Calculated properties

DFT-r2SCAN gives Cu2Au8Zn3 in Cmmm, orthorhombic a density of states at the Fermi level of 0.25 per eV per atom.
DFT-r2SCAN gives Pd2Bi in Cmcm, orthorhombic a density of states at the Fermi level of 0.50 per eV per atom.
DFT-r2SCAN gives Nb3O in R-3c a density of states at the Fermi level of 0.62 per eV per atom.
DFT-r2SCAN gives La2MgAl in Fm-3m, cubic a density of states at the Fermi level of 0.74 per eV per atom.
r2SCAN+rVV10 gives Sn4AsTe3 in P4/mmm a density of states at the Fermi level of 0.39 per eV per atom.
DFT-r2SCAN gives MgFe4Sn6 in I-42m, tetragonal a density of states at the Fermi level of 0.42 per eV per atom.
DFT-r2SCAN predicts that Y2Pt4Al3Ge in P-4m2, tetragonal has a density of states at the Fermi level of 0.33 per eV per atom.
DFT-r2SCAN gives Ta4ZnAlC2 in P-6m2 a density of states at the Fermi level of 0.37 per eV per atom.